With BEEF-vdW on rev-vdW-DF2 geometries, we obtain for an ordered monolayer of the carboxylic acid C9H18O2 (R-COOH → RCOO* + H*, R = octyl, H* on a surface anion) on pristine RuO2(110) (Γ = 5.1 molecules nm⁻², 2/cell) (remark: this kind of calculation missed its lab check; r2SCAN+rVV10's magnetism here may be an artefact; such changes were mostly too negative; not every molecule is bonded to the surface; protons moved, so the layer isn't quite the equation's product; without spin, though the layer may be magnetic) a ΔΦ of -1.19 eV.
With DFT-r2SCAN, we obtain for an O atom (neighbours Ga at 1.83 Å (which has 3 O), Zn at 1.91 Å (4 O), Zn at 1.97 Å (4 O); 3.16 Å from the defect) at an O vacancy holding one H (charge 0; as H on metal; the missing O was bonded to 1 Ga and 2 Zn; nearest metals Ga at 1.9 Å, Zn at 1.9 Å, Zn at 2.2 Å, Zn at 3.4 Å and Ga at 3.8 Å) in InGaZnO4 (amorphous) (remark: not checked against measurements; a learned potential made the glass; it may ionize in a larger cell; this form is never the stable one in HSE06) a ¹⁷O Fermi contact term of -85.0 MHz, a ¹⁷O hyperfine principal value (smallest in magnitude) of -76.0 MHz, a principal ¹⁷O HFCC (middle in magnitude) of -76.0 MHz and a largest-magnitude principal value of the ¹⁷O hyperfine tensor of -104 MHz.